## PtSe₂/Bi₂Te₂S heterobilayer
HSE06 with r2SCAN's spin-orbit shift results
calculated bandgap of the top layer: 1.74 eV